According to RPBE, In grain-boundary diffusion in fcc Ir along the Σ5 (210)[001] symmetric tilt boundary (remark: the same calculation in r2SCAN missed its lab check) has a substitutional indium energy relative to the most stable indium state there of 0.00 eV, an energy of the In–vacancy complex on Ir sites above the most stable In configuration there of 0.32 eV and a relative energy of the In interstitial or interstitialcy, referenced to the most stable In state there of 1.70 eV.